Calculated properties

- AlN (aluminum nitride): HSE12 theoretical band gap 6.05 eV [experimental value: band gap 6.02 eV (wurtzite, 298 K)]